Calculated properties

When the reaction Hf(MeCp)2Me2 → C14H19Hf* + H* (by C-H scission; Hf(MeCp)2Me2 = dimethylbis(methylcyclopentadienyl)hafnium) at a full inhibitor layer of (dimethylamino)trimethylsilane (bound by SiMe3(NMe2) → SiC5H14N* + ½ H2; 1.9 per nm²) on clean ruthenium (0001) surface (1.57 nm² surface unit cell) is calculated with r2SCAN+rVV10 (remark: the inhibitors move aside, over an unknown barrier), the Bader charge of the reacting Ru atom at the transition state is 0.07 e, the Bader charge of the reacting C atom at the transition state is -0.24 e and the Bader charge of the reacting H atom at the transition state is -0.04 e.